[r2SCAN+rVV10] I4mm Pb₂ZrTiO₆(110) [perovskite (100)] on a F4̄3m BeTe(100) substrate: shortest nearest-neighbour distance across the interface = 1.55 Å